Simulation summary

With r2SCAN-D4//ωB97X-D3(BJ), we obtain for the dipolar dissociation (DD) channel e⁻ + CHBr → Br⁻ + [CH]⁺ + e⁻ (gas phase) (remark: not checked against measurements; a ground state's spin is unsure) a thermochemical threshold energy at 0 K of 11.29 eV. Calculations on the gas-phase dissociative ionization e⁻ + SH(OMe) → SH⁺ + OCH3 + 2 e⁻ with B2GP-PLYP-D3(BJ)//ωB97X-D3(BJ) (remark: not checked against measurements) yield a thermochemical threshold energy at 0 K of 12.75 eV. With r2SCAN-D4//ωB97X-D3(BJ), we obtain for the gas-phase dissociative ionization e⁻ + Mg(thd) → Mg + thd⁺ (rearranged) + 2 e⁻ (thd: 2,2,6,6-tetramethyl-3,5-heptanedionato) (remark: not checked against measurements) a thermochemical threshold energy at 0 K of 9.71 eV. Calculations on the gas-phase dissociative ionization e⁻ + TeBr(NH2) → Te(NH2) + Br⁺ + 2 e⁻ with r2SCAN-D4//ωB97X-D3(BJ) (remark: not checked against measurements) yield a thermochemical threshold energy at 0 K of 14.15 eV.